r²SCAN+D3(BJ) gives trigonal Zr2HfS2Se4 (P3m1, trigonal) (external pressure of 1.5 GPa) (remark: without LO-TO splitting) a top zone-centre optical mode of 329 1/cm. PET-OMAD-S (machine-learned potential) predicts that orthorhombic BeHg3SeTe3 (Pmm2, orthorhombic) (remark: without LO-TO splitting) has a top zone-centre optical mode of 444 1/cm.